crystal & space group & functional & remark & magnetocrystalline anisotropy energy (MAE, easy axis positive) [meV atom⁻¹] & K$_{MCA}$ (> 0 for an easy axis) [MJ/m³] \\
\hline
intermetallic Co$_{2}$NiPd & P4/nmm & LDA & doubtful & -0.025 & -0.355 \\